amorphous MoO3 with 4.1 OH per nm² (a model of molybdenum's native oxide), MoF6 adsorbed, 1.46 nm² cell, gas at 10 Pa; transition-state theory on r2SCAN+rVV10 (remark: not checked against measurements; one patch of a glass that a learned potential made); log10 θeq of the intact molecule at 250 °C, neglecting reactions -9.4
monoclinic (P21/c) ZrO2 with Al on 12.5% of the cation sites and Nb on 12.5% of the cation sites, stress-free, one quasi-random Zr24Al4Nb4O64 cell; r2SCAN+rVV10 (remark: not checked against measurements); tr(ε∞)/3 4.90
vacancy-compensated Yb-doped HfO₂ (monoclinic, P21/c) with 18.8% Yb on cation sites and 4.69% vacancies on O sites, stress-free, one quasi-random Hf26Yb6O61 cell; HSE06 (remark: not checked against measurements); smallest of the three pseudocubic lattice parameters 5.189 Å; middle pseudocubic lattice parameter 5.196 Å; pseudocubic long-axis length 5.332 Å
orthorhombic TiSi (Pnma, No. 62), O interstitial migration, in the slowest direction, along [001]; RPBE + harmonic transition-state theory on rescaled r2SCAN geometries and vibrations (remark: not checked against measurements; most of the impurity would be trapped at vacancies, so a measured diffusivity would be lower); log10 of the diffusion coefficient in m²/s at 100 °C -22.6; log10 of the diffusion coefficient in m²/s at 400 °C -15.4; log10 of the diffusion coefficient in m²/s at 800 °C -12.1; Arrhenius activation energy Ea of diffusion at 400 °C 1.20 eV; log₁₀[D₀/(m² s⁻¹)] at 400 °C -6.5